r2SCAN gives the (130) surface plane of orthorhombic CoMo3B3 (#63) (top layer 2 B, then Mo2B) a work function of 4.78 eV.